First-principles data

MnMoCo2Ni4 (P4/mmm), (2,2) superlattice | GGA-PBEsol | volume: 11.0 Å³/atom